{"compound": "4H-carborundum", "system": "substitutional sulfur on the silicon site (S(Si)), 4H polytype, charge -1, spin 1/2, on the quasi-cubic site of Si, about Cs symmetry, nucleus: Si with 4 C at 1.88 to 1.89 Å, 3.47 Å from the atom with the most spin, mean of 2 alike", "method": "PBEsol on HSE06 geometries", "remark": "rough, as it's sensitive to the k-mesh; the isotropic part lacks core polarization", "²⁹Si isotropic hyperfine coupling constant [MHz]": -13.9, "axial component b of the ²⁹Si hyperfine tensor (A∥ = a + 2b) [MHz]": -0.16}